SiAs2Se7 (P21/c, No. 14)
functional: r2SCAN+rVV10
net magnetic moment μ: 0.00 Bohr magnetons per atom

Y5B (Pmc21, No. 26)
functional: r2SCAN
calculated energy gap: 0.00 eV

Al4Mn2Lu (I4/mmm, No. 139)
functional: r2SCAN
net magnetic moment μ: 0.00 Bohr magnetons per atom

HgAgTlTe2 (Pnma, No. 62)
functional: r2SCAN+rVV10
bulk modulus K: 33 GPa

MnNiBi2Sr2Ge2O12 (Cc, No. 9)
functional: r2SCAN
bulk modulus K: 140 GPa

SrGeO2 (P1, No. 1)
functional: r2SCAN
formation enthalpy: -2.30 eV/atom

Mo5CrTe6 (Pm, No. 6)
functional: r2SCAN+rVV10
mean atomic volume: 27.1 A^3/atom

Be2Co3V (Pmma, No. 51)
functional: r2SCAN
bulk modulus K: 195 GPa